Calculations on calcium lanthanum niobium oxide (CaLa₂NbO₆) in R-3 with r²SCAN yield a valence-band effective DOS at 300 K of 1.3e+20 cm⁻³.

With r²SCAN+rVV10, we obtain for mercury indium fluoride (Hg₂InF₈) in C2/m a valence-band effective DOS at 300 K of 1.3e+20 cm⁻³, an energy separation to the next valence band of the same spin of 0.54 eV and an E_VBM − E_VBM(opposite spin) of 0.23 eV.

Calculations on gadolinium yttrium oxide (GdY₃O₆) in C2 with r²SCAN yield a valence-band effective DOS at 300 K of 4.2e+20 cm⁻³, an energy separation to the next valence band of the same spin of 0.01 eV and an E_VBM − E_VBM(opposite spin) of 0.03 eV.

With r²SCAN, we obtain for Ca₃EuN₂I₂ in Pm a valence-band effective DOS at 300 K of 1.9e+21 cm⁻³, an energy separation to the next valence band of the same spin of 0.01 eV and an E_VBM − E_VBM(opposite spin) of 2.16 eV.

Calculations on lithium manganese scandium sulfide (LiMnSc₄S₈) in Cm with r²SCAN yield a valence-band effective DOS at 300 K of 2.9e+19 cm⁻³, an energy separation to the next valence band of the same spin of 0.60 eV and an E_VBM − E_VBM(opposite spin) of 0.73 eV.

Calculations on yttrium neptunium oxide (Y₂NpO₆) in Immm with r²SCAN yield a valence-band effective DOS at 300 K of 6.2e+20 cm⁻³, an energy separation to the next valence band of the same spin of 0.92 eV and an E_VBM − E_VBM(opposite spin) of 0.94 eV.

With r²SCAN+U, we obtain for magnesium cobalt vanadium oxide (MgCo₂V₂O₈) in Pm a valence-band effective DOS at 300 K of 3.9e+20 cm⁻³, an energy separation to the next valence band of the same spin of 0.00 eV and an E_VBM − E_VBM(opposite spin) of 0.09 eV.

With r²SCAN+rVV10, we obtain for Na2Y2PaS6 in C2/m a valence-band effective DOS at 300 K of 8.9e+20 cm⁻³, an energy separation to the next valence band of the same spin of 2.28 eV and an E_VBM − E_VBM(opposite spin) of 2.28 eV.

Calculations on thallium manganese aluminum fluoride (TlMnAlF₆) in P312 with r²SCAN+U yield a valence-band effective DOS at 300 K of 5.8e+20 cm⁻³, an energy separation to the next valence band of the same spin of 0.00 eV and an E_VBM − E_VBM(opposite spin) of 1.21 eV.

Calculations on Na₂CoV₂O₄F₆·2H₂O in P2₁/c with r²SCAN+U yield a valence-band effective DOS at 300 K of 6.3e+20 cm⁻³, an energy separation to the next valence band of the same spin of 0.00 eV and an E_VBM − E_VBM(opposite spin) of 0.38 eV.

With r²SCAN+rVV10, we obtain for zinc plutonium chloride (ZnPuCl₆) in P-31m a valence-band effective DOS at 300 K of 1.5e+20 cm⁻³, an energy separation to the next valence band of the same spin of 0.25 eV and an E_VBM − E_VBM(opposite spin) of 0.39 eV.

With r²SCAN+U+rVV10, we obtain for K2InTiCl6 in P-1 a valence-band effective DOS at 300 K of 2.3e+20 cm⁻³, an energy separation to the next valence band of the same spin of 0.28 eV and an E_VBM − E_VBM(opposite spin) of 0.27 eV.

With r²SCAN+U, we obtain for BaFePoO₆ in C2 a valence-band effective DOS at 300 K of 2.1e+20 cm⁻³, an energy separation to the next valence band of the same spin of 0.83 eV and an E_VBM − E_VBM(opposite spin) of 0.79 eV.

Calculations on lanthanum yttrium titanium oxide (LaY₃Ti₄O₁₂) in Pm with r²SCAN+U yield a valence-band effective DOS at 300 K of 7.7e+20 cm⁻³ and an energy separation to the next valence band of the same spin of 0.02 eV.

Calculations on Cs₃Ca(AsO₄)₂ in C2/m with r²SCAN yield a valence-band effective DOS at 300 K of 2.9e+20 cm⁻³, an energy separation to the next valence band of the same spin of 0.03 eV and an E_VBM − E_VBM(opposite spin) of 0.18 eV.

With r²SCAN, we obtain for lithium barium plutonium oxide (LiBa₄Pu₃O₁₂) in C2/m a valence-band effective DOS at 300 K of 8.3e+19 cm⁻³, an energy separation to the next valence band of the same spin of 0.19 eV and an E_VBM − E_VBM(opposite spin) of 0.19 eV.

Calculations on Tl3WBr2Cl6 in P-1 with r²SCAN+U+rVV10 yield a valence-band effective DOS at 300 K of 2.6e+19 cm⁻³, an energy separation to the next valence band of the same spin of 0.13 eV and an E_VBM − E_VBM(opposite spin) of 0.01 eV.

Calculations on Cs2Tl2MnCl6 in C2/m with r²SCAN+U+rVV10 yield a valence-band effective DOS at 300 K of 8.4e+19 cm⁻³, an energy separation to the next valence band of the same spin of 0.26 eV and an E_VBM − E_VBM(opposite spin) of 0.48 eV.

Calculations on Pu₂Br₃F₂ in C2/m with r²SCAN+rVV10 yield a valence-band effective DOS at 300 K of 1.7e+21 cm⁻³ and an energy separation to the next valence band of the same spin of 0.26 eV.

Calculations on LiVP₂O₇ in P2₁ with r²SCAN+U yield a valence-band effective DOS at 300 K of 5.4e+20 cm⁻³, an energy separation to the next valence band of the same spin of 0.00 eV and an E_VBM − E_VBM(opposite spin) of 1.70 eV.

With r²SCAN, we obtain for CdRhTeO₆ in P-31c a valence-band effective DOS at 300 K of 3.5e+20 cm⁻³, an energy separation to the next valence band of the same spin of 0.00 eV and an E_VBM − E_VBM(opposite spin) of 0.18 eV.

Calculations on La₂GdB₁₀O₁₉ in C2 with r²SCAN yield a valence-band effective DOS at 300 K of 8.8e+20 cm⁻³.

With r²SCAN+rVV10, we obtain for Na₃Pu₂SbSe₆ in C2/m a valence-band effective DOS at 300 K of 1e+20 cm⁻³, an energy separation to the next valence band of the same spin of 0.00 eV and an E_VBM − E_VBM(opposite spin) of 0.71 eV.

With r²SCAN, we obtain for Al₂PuCmO₆ in Cm a valence-band effective DOS at 300 K of 1.8e+20 cm⁻³, an energy separation to the next valence band of the same spin of 0.56 eV and an E_VBM − E_VBM(opposite spin) of 2.06 eV.